ZnTe (space group F-43m)
functional: PBEsol+D3
energy relative to the P63mc (form 1) structure: -2.49 meV/atom

wurtzite ZnSe (space group P63mc), started as wurtzite
functional: LDA
remark: doubtful: it includes the strain energy of another functional's geometry
energy relative to the P63mc (form 1) structure: 3.60 meV/atom